Calculated properties

Formula & Space group & Case & Functional & Remark & Specific surface energy [J/m2] \\
\hline
tetragonal molybdenum aluminum sulfide (Mo4AlS8) & No. 119 & (001) surface plane, film thickness 4.8 Å & r2SCAN+D3(BJ) & doubtful: it includes the strain energy of another functional's geometry & 0.7 \\
SrMg2Rh2 & P4/mbm & (100) surface, 11.6 Å film & PET-MAD-S 1.6 (machine-learned potential) & - & 1.3 \\
SrMgZn2Ge2 & P-3m1 & (11-20) surface, 10.7 Å film & PBEsol & - & 0.8 \\
monoclinic strontium yttrium fluoride (SrY2F8) & No. 5 & (001) surface plane, film thickness 10.3 Å & SevenNet-0 (machine-learned potential) & - & 0.4 \\
tetragonal ScZrAl intermetallic & No. 107 & (110) surface plane, film thickness 11.1 Å & r2SCAN+SOC & doubtful: it includes the strain energy of another functional's geometry & 1.6 \\
tetragonal NiAu4Zn3 intermetallic & No. 123 & (110) surface plane, film thickness 11.1 Å & AM05 & doubtful: it includes the strain energy of another functional's geometry & 1.4 \\
Ba5Zn4Ga & P4/mmm & (110) surface, 8.5 Å film & HSE06 & doubtful: it includes the strain energy of another functional's geometry & 0.5 \\
MnHgTe2 & R-3m & (11-20) surface, 7.6 Å film & BEEF-vdW & doubtful: it includes the strain energy of another functional's geometry & 0.3 \\
tetragonal gold tin antimonide (AuSn5Sb4) & No. 139 & (100) surface plane, film thickness 6.4 Å & PET-OMAD-S (machine-learned potential) & - & 0.6 \\
monoclinic titanium vanadium carbide (Ti2VC2) & No. 12 & (001) surface plane, film thickness 5.5 Å & r²SCAN & - & 2.6 \\
trigonal Ti3VC2Sb2 & No. 156 & (11-20) surface plane, film thickness 4.8 Å & PET-OMAD-S (machine-learned potential) & - & 2.0 \\
cubic dipalladium silicide (Pd2Si) & No. 225 & (311) surface plane, film thickness 11.9 Å & HISS & doubtful: it includes the strain energy of another functional's geometry & 1.4 \\
trigonal yttrium aluminum silicide (YAlSi2) & No. 164 & (10-11) surface plane, film thickness 16.9 Å & r2SCAN+SOC & doubtful: it includes the strain energy of another functional's geometry & 1.4 \\
hexagonal lanthanum zinc germanide (La2Zn6Ge3) & No. 189 & (10-10) surface plane, film thickness 13.2 Å & HSE06 & doubtful: it includes the strain energy of another functional's geometry & 1.1 \\
orthorhombic Ni5GeAs2 & No. 71 & (001) surface plane, film thickness 5.6 Å & HSE06 & doubtful: it includes the strain energy of another functional's geometry & 1.4 \\
NiCu5 & P-3m1 & (10-10) surface, 8.7 Å film & r2SCAN+rVV10 & doubtful: it includes the strain energy of another functional's geometry & 2.2 \\